Calculated properties

Compound & Symmetry & System & Theory & Result \\
\hline
As1 Ga1 In2 Sb2 & Pmn21, #31 & - & GGA-PBEsol & volume 30 Å³ per atom \\
Sc2 Sn1 Te4 & - & ultrathin sheet & HSE03 & ionization potential 5.5 eV \\